Simulation summary

Compound, Symmetry, Functional, Remark, Result
CaZrIr2, P4/mmm, PBEsol, -, "elastic stiffness constant C44 61.38 GPa; direction-averaged Drude plasma frequency 5.189 eV; ħω_p,ab 4.888 eV; c-axis Drude plasma frequency 5.744 eV; orientationally averaged ρλ figure of merit 14.49 10⁻¹⁶ Ω m²; basal-plane ρλ 16.92 10⁻¹⁶ Ω m²"
rhombohedral YAuSTe, "R-3m, rhombohedral", rVV10, -, elastic stiffness constant C44 4.67 GPa; polycrystalline Poisson's ratio ν (Hill average) 0.413
Ti2AuNiAl2, P-6m2, PET-OMat-S (machine-learned potential), -, elastic stiffness constant C44 38.38 GPa; polycrystalline Poisson's ratio ν (Hill average) 0.326; longitudinal wave velocity of the polycrystalline aggregate 5.179 km s⁻¹; transverse elastic wave velocity in the polycrystal 2.633 km s⁻¹; Debye characteristic temperature from elastic data 354.0 K
Au3Al2, I4/mmm, PET-OMAD-S (machine-learned potential), -, elastic stiffness constant C44 32.29 GPa; polycrystalline Poisson's ratio ν (Hill average) 0.415
tetragonal InScAl2Sb4, "I-4, tetragonal", PET-OMat-S (machine-learned potential), -, elastic stiffness constant C44 17.61 GPa; polycrystalline Poisson's ratio ν (Hill average) 0.349; longitudinal wave velocity of the polycrystalline aggregate 3.775 km s⁻¹; transverse elastic wave velocity in the polycrystal 1.815 km s⁻¹; Debye characteristic temperature from elastic data 188.8 K
MgLu2Ag, Fm-3m, PBEsol, -, elastic stiffness constant C44 39.33 GPa; direction-averaged Drude plasma frequency 4.293 eV; orientationally averaged ρλ figure of merit 11.55 10⁻¹⁶ Ω m²; polycrystalline Poisson's ratio ν (Hill average) 0.321; longitudinal wave velocity of the polycrystalline aggregate 3.329 km s⁻¹; transverse elastic wave velocity in the polycrystal 1.711 km s⁻¹
tetragonal ordered HgS0.25Se0.75, "P-4m2, tetragonal", PET-MAD-S 1.6 (machine-learned potential), -, elastic stiffness constant C44 20.13 GPa; polycrystalline Poisson's ratio ν (Hill average) 0.380; longitudinal wave velocity of the polycrystalline aggregate 2.889 km s⁻¹; transverse elastic wave velocity in the polycrystal 1.270 km s⁻¹; Debye characteristic temperature from elastic data 139.2 K
tetragonal ordered Mg0.25Zn0.75Se, "P-4m2, tetragonal", SevenNet-l3i5 (machine-learned potential), -, elastic stiffness constant C44 25.54 GPa; polycrystalline Poisson's ratio ν (Hill average) 0.344; longitudinal wave velocity of the polycrystalline aggregate 4.121 km s⁻¹; transverse elastic wave velocity in the polycrystal 2.012 km s⁻¹; Debye characteristic temperature from elastic data 231.8 K
rhombohedral KZn2Cd2As3, "R-3m, rhombohedral", SevenNet-l3i5 (machine-learned potential), -, elastic stiffness constant C44 11.74 GPa; polycrystalline Poisson's ratio ν (Hill average) 0.317; longitudinal wave velocity of the polycrystalline aggregate 3.211 km s⁻¹; transverse elastic wave velocity in the polycrystal 1.662 km s⁻¹; Debye characteristic temperature from elastic data 188.3 K
hexagonal ZrTiSi, "P-62m, hexagonal", PET-MAD-S 1.6 (machine-learned potential), -, elastic stiffness constant C44 87.78 GPa; polycrystalline Poisson's ratio ν (Hill average) 0.253; longitudinal wave velocity of the polycrystalline aggregate 6.335 km s⁻¹; transverse elastic wave velocity in the polycrystal 3.644 km s⁻¹; Debye characteristic temperature from elastic data 461.2 K
tetragonal Sc3Au2Cu, "P4/mmm, tetragonal", SevenNet-0 (machine-learned potential), -, elastic stiffness constant C44 21.10 GPa; polycrystalline Poisson's ratio ν (Hill average) 0.427; longitudinal wave velocity of the polycrystalline aggregate 3.681 km s⁻¹; transverse elastic wave velocity in the polycrystal 1.314 km s⁻¹; Debye characteristic temperature from elastic data 166.6 K
tetragonal Ba2VO4, "I4/mmm, tetragonal", PET-OMat-S (machine-learned potential), -, elastic stiffness constant C44 33.76 GPa; polycrystalline Poisson's ratio ν (Hill average) 0.280; longitudinal wave velocity of the polycrystalline aggregate 5.072 km s⁻¹; transverse elastic wave velocity in the polycrystal 2.804 km s⁻¹; Debye characteristic temperature from elastic data 370.6 K
hexagonal Ta3IrGa5, "P-62m, hexagonal", PET-OMat-S (machine-learned potential), -, elastic stiffness constant C44 63.88 GPa; polycrystalline Poisson's ratio ν (Hill average) 0.399; longitudinal wave velocity of the polycrystalline aggregate 4.036 km s⁻¹; transverse elastic wave velocity in the polycrystal 1.653 km s⁻¹; Debye characteristic temperature from elastic data 220.0 K
LaAgBi2, P4/nmm, PET-OMat-S (machine-learned potential), -, elastic stiffness constant C44 28.86 GPa; polycrystalline Poisson's ratio ν (Hill average) 0.278; longitudinal wave velocity of the polycrystalline aggregate 2.979 km s⁻¹; transverse elastic wave velocity in the polycrystal 1.651 km s⁻¹; Debye characteristic temperature from elastic data 178.8 K
tetragonal Ca8AgAu3, "P422, tetragonal", PET-MAD-S 1.6 (machine-learned potential), -, elastic stiffness constant C44 11.57 GPa; polycrystalline Poisson's ratio ν (Hill average) 0.309; longitudinal wave velocity of the polycrystalline aggregate 3.408 km s⁻¹; transverse elastic wave velocity in the polycrystal 1.792 km s⁻¹; Debye characteristic temperature from elastic data 192.5 K
rhombohedral In2SnSb, "R3m, rhombohedral", MACE-MPA-0 (machine-learned potential), -, elastic stiffness constant C44 11.66 GPa; polycrystalline Poisson's ratio ν (Hill average) 0.382; longitudinal wave velocity of the polycrystalline aggregate 2.579 km s⁻¹; transverse elastic wave velocity in the polycrystal 1.125 km s⁻¹; Debye characteristic temperature from elastic data 121.2 K
LiAgAl2Se4, I-42m, PET-OMAD-S (machine-learned potential), -, elastic stiffness constant C44 19.03 GPa; polycrystalline Poisson's ratio ν (Hill average) 0.340; longitudinal wave velocity of the polycrystalline aggregate 4.101 km s⁻¹; transverse elastic wave velocity in the polycrystal 2.021 km s⁻¹; Debye characteristic temperature from elastic data 236.6 K
trigonal Al2NP, "P3m1, trigonal", MACE-MPA-0 (machine-learned potential), -, elastic stiffness constant C44 47.73 GPa; polycrystalline Poisson's ratio ν (Hill average) 0.319; Vickers hardness H_V from an empirical formula 7.225 GPa; longitudinal wave velocity of the polycrystalline aggregate 8.170 km s⁻¹; transverse elastic wave velocity in the polycrystal 4.212 km s⁻¹; Debye characteristic temperature from elastic data 566.5 K
tetragonal MgAl2Se4, "P-42m, tetragonal", PBEsol, -, elastic stiffness constant C44 22.17 GPa; polycrystalline Poisson's ratio ν (Hill average) 0.298
hexagonal MoPd5, "P-62m, hexagonal", PET-OMAD-S (machine-learned potential), -, elastic stiffness constant C44 56.91 GPa; polycrystalline Poisson's ratio ν (Hill average) 0.354; longitudinal wave velocity of the polycrystalline aggregate 5.166 km s⁻¹; transverse elastic wave velocity in the polycrystal 2.453 km s⁻¹; Debye characteristic temperature from elastic data 336.8 K
hexagonal W4NiGaC2, "P-6m2, hexagonal", HSE06, -, elastic stiffness constant C44 106.4 GPa; polycrystalline Poisson's ratio ν (Hill average) 0.317; longitudinal wave velocity of the polycrystalline aggregate 5.258 km s⁻¹; transverse elastic wave velocity in the polycrystal 2.723 km s⁻¹; Debye characteristic temperature from elastic data 388.0 K
rhombohedral La2PTe, "R-3m, rhombohedral", SevenNet-l3i5 (machine-learned potential), -, elastic stiffness constant C44 43.61 GPa; polycrystalline Poisson's ratio ν (Hill average) 0.287; longitudinal wave velocity of the polycrystalline aggregate 4.129 km s⁻¹; transverse elastic wave velocity in the polycrystal 2.257 km s⁻¹; Debye characteristic temperature from elastic data 238.5 K
rhombohedral CaIn2PbI6, "R3, rhombohedral", HSE06, -, elastic stiffness constant C44 6.73 GPa; highest zone-center phonon frequency of the computed cell 151.8 cm^-1; polycrystalline Poisson's ratio ν (Hill average) 0.360; longitudinal wave velocity of the polycrystalline aggregate 2.185 km s⁻¹; transverse elastic wave velocity in the polycrystal 1.022 km s⁻¹; Debye characteristic temperature from elastic data 95.78 K
tetragonal CaSnN2, "I-42d, tetragonal", PET-OMat-S (machine-learned potential), doubtful: it relaxed to a cell whose proportions differ from the given one's by over 8%, elastic stiffness constant C44 60.62 GPa; polycrystalline Poisson's ratio ν (Hill average) 0.316; longitudinal wave velocity of the polycrystalline aggregate 5.249 km s⁻¹; transverse elastic wave velocity in the polycrystal 2.720 km s⁻¹; Debye characteristic temperature from elastic data 355.4 K